[transition-state theory on rev-vdW-DF2//r²SCAN+rVV10] amorphous Si3N4 with surface densities of 4.3 NH2 and 4.3 NH per nm², reaction [C5HF6O2]* + HfCl4 → Cl* + [C5HF6O2]HfCl3 at a full inhibitor layer of hexafluoroacetylacetone (enol) (bound by Hhfac + NH2* → C5HO2F6* + NH3; 1.7 per nm²), less one molecule per cell,, 1.16 nm² cell, gas at 10 Pa (remark: not checked against measurements; from a constrained structure, not a true saddle; its edge-sharing tetrahedra may be unusually reactive; one patch of a glass that a learned potential made; other bonds change too; the slab has a lower form; with estimated vibrations): log10 of the rate constant from the adsorbed state in s⁻¹ at 250 °C = -5.7
[rev-vdW-DF2] surface reaction SiCl2I2_ads → SiCl2I_ads + I_ads on tetragonal MoSi2(110) terminated by both Mo and Si atoms (remark: the barrier may be too low, as DFT didn't follow the whole path): Si-I bond length in the transition state (breaking bond) = 3.93 angstrom, ν‡ (magnitude of the imaginary frequency, fixed slab) = 25 1/cm, net QTAIM charge on the adsorbate in the transition state = -0.80 e, E_ZPE(TS) − E_ZPE(IS) = 0.00 eV
[B3LYP-D4/C-PCM with 12 explicit outer waters] [Rh(OH)(H2O)5]²⁺ complex in water, octahedral, singlet: average Rh–OH bond length = 2.007 angstrom, d_avg(Rh–OH₂) = 2.064 angstrom, mean count of donated hydrogen bonds to outer-sphere water = 10.7, mean number of HOH···solute hydrogen bonds from the outer waters = 4
[r²SCAN] amorphous In-Ga-Zn oxide (In:Ga:Zn = 2:2:1), Zn atom (bonded to 4 O; 3.82 Å from the defect) at interstitial H (charge -1; as H on metal; nearest metals Zn at 1.9 Å, In at 1.9 Å, In at 2.1 Å, In at 3.2 Å and In at 3.3 Å) (remark: such values missed their lab check; a learned potential made the glass; usually not the lowest form at this charge): C_Q (e²qQ/h) of ⁶⁷Zn = -6.1 MHz, quadrupolar asymmetry = 0.53
[harmonic transition-state theory on rev-vdW-DF2] breakdown of surface-bound Al(CH3)3 to adsorbed Al(CH3)2 and CH3 fragments on Al-terminated θ-CuAl2(001) already covered by 2.2 × 10¹⁴ acac ligands/cm², 1.83 nm² cell, acac: acetylacetonate (remark: this method missed its lab check on clean surfaces' barriers; the layer has a lower arrangement that the search missed; the layer rearranges into a higher form than its reference, and a lower one may exist; the barrier may be too low, as DFT didn't follow the whole path; getting through the layer probably has a higher barrier): lg(k_fwd/s⁻¹) at 200 °C = -0.8, lg(k_fwd/s⁻¹) at 300 °C = 1.0, lg(k_fwd/s⁻¹) at 400 °C = 2.3, log10 of the reactive sticking coefficient at 300 °C, neglecting site blocking by the layer = -11.5
[ωB97M-V//ωB97X-D3(BJ)] gas-phase ion-pair formation e⁻ + Si(nPr)Cl2 → Si(nPr)Cl⁺ + Cl⁻ + e⁻ (remark: not checked against measurements): 0 K thermochemical limit for the reaction = 7.89 eV
[r²SCAN+rVV10] non-crystalline SiO2 with 4.1 surface OH groups per square nanometer, reaction O-H* + WF6 → O-WF5* + HF at a full inhibitor layer of bis(dimethylamino)dimethylsilane (bound by SiMe2(NMe2)2 + H* → SiC4H12N* + C2H7N; 2.1 per nm²), 1.45 nm² cell (remark: not checked against measurements; one patch of a glass that a learned potential made; the slab has a lower form): energy of the transition state with respect to the separated reactants = 0.60 eV, energy barrier with respect to the adsorbed state = 1.04 eV, shift of the transition-state energy by the inhibitor, inhibited less uninhibited surface, each at its best site = 0.65 eV, ΔE_rxn (separated reactants → adsorbed products) = -0.02 eV, reaction energy from the separated reactants to the separated products = 0.17 eV
[scalar-relativistic CCSD(T)] homonuclear pair of neutral cadmium atoms in isolation, lowest electronic state found, relative to the separate atoms (remark: not checked against measurements): E_int at R = 3 Å = 0.084 eV
[HSE06 on r²SCAN geometries] Ga2O3 (amorphous), O atom (bonded to 3 Ga; to 2 Ga without the defect; 2.63 Å from the defect) at interstitial H (charge -1; as H on metal; nearest metals Ga at 1.6 Å, Ga at 2.4 Å, Ga at 2.6 Å, Ga at 2.9 Å and Ga at 2.9 Å) (remark: such values missed their lab check; a learned potential made the glass; the structure isn't a minimum in HSE06; usually not the lowest form at this charge): C_Q(¹⁷O) = 6.23 MHz
[rev-vdW-DF2] *CH3C(C)C(C)CH3 → *CH3C(C)C(C)CH2 + *H over Ru(0001) (remark: not checked against measurements): reaction energy with each species adsorbed separately = -0.09 eV
[ωB97X-D3(BJ)] gaseous AlMe2(OH)⁺, doublet, cation of: hydroxodimethylaluminium: Hirshfeld charge of the aluminum atom = 0.80 e, lowest Hirshfeld charge on a single methyl ligand = 0.04 e, most positive Hirshfeld partial charge among the CH3 ligands = 0.30 e, Hirshfeld charge on the hydroxyl group = -0.15 e, integrated spin density on the Al atom (Hirshfeld partitioning) = 0.12, minimum Hirshfeld spin population of an individual coordinated methyl group = 0.17
[RPBE//r²SCAN+rVV10] hydrogen-passivated germanium (110) surface outside the reaction site, reaction SiHCl3(g) → SiCl3* + H* (dissociative adsorption) at two bonded surface atoms (bare Ge and bare Ge), 1.36 nm² cell (remark: r2SCAN+rVV10 missed its lab check on barriers): activation energy with respect to the adsorbed reactant = 1.01 eV, ETS − E(separated reactants) = 1.31 eV, Ea,rev = 1.76 eV, overall reaction barrier, maximum energy rise from any state to a subsequent state = 1.31 eV
[scalar-relativistic Hartree-Fock] an isolated pair of neutral Ne and K atoms, lowest electronic state found, classical scattering by the repulsive part of the potential, by centre-of-mass energy (remark: not checked against measurements): transport cross-section σtr at E = 100 eV = 2.65 Å², transport cross-section σtr at E = 300 eV = 1.39 Å², transport cross-section σtr at E = 1000 eV = 0.645 Å², transport cross-section σtr at E = 3000 eV = 0.258 Å²
[r²SCAN+rVV10//rev-vdW-DF2] CH3CH(CH3)NCH(ads) → CH3CH(CH2)NCH(ads) + H(ads) on CoAl(110) with mixed Al/Co termination (remark: not checked against measurements; the slab's lower magnetic state isn't used): reaction energy with each species adsorbed separately = -0.33 eV
[r²SCAN+rVV10] 2×1-reconstructed clean Si(001) surface at −1.5% biaxial in-plane strain, reaction Ge2H6(g) → GeH3* + GeH3* (dissociative adsorption; the two halves go to facing atoms of two dimer rows) at whichever two nearby dimer atoms give the lowest path (bare Si and bare Si), 2.29 nm² cell (remark: this method missed its lab check on barriers; a state with two lone dangling bonds may have a lower, spin-polarized form): activation energy with respect to the adsorbed reactant = 0.62 eV, ETS − E(separated reactants) = -0.06 eV, Ea,rev = 2.10 eV
[GGA-PBEsol] TiN(111), with a full layer of NH in the places of the next N, band of the skeletal bend at NH bonded to three Ti (mixed with the antisymmetric Ti-N stretch of NH bonded to three Ti; Ti-N stretch of NH bonded to three Ti; 21 modes per cell), 0.9 nm² cell (remark: such values missed their lab check in r2SCAN+rVV10; an idealized termination; less sure, as it couples to atoms that were held): harmonic vibrational frequency (intensity-weighted average) = 452 1/cm